{"formula": "Mg2Ge0.743Si0.257", "sg": "Fm-3m", "case": "chemically disordered alloy", "xc": "DFT (r2SCAN)", "mean nearest neighbour distances (Mg–Ge) [Å]": 2.76, "mean nearest neighbour distances (Mg–Si) [Å]": 2.75}
{"formula": "hexagonal NbMnSi", "sg": "P-62m", "case": "(11-21) surface, MnSi-terminated, with Nb beneath", "xc": "DFT (r2SCAN)", "work function [eV]": 4.34}